The (10-1) surface of beryllium orthovanadate (space group #5) was studied in DFT-r2SCAN, where its ionisation energy equals 7.83 eV.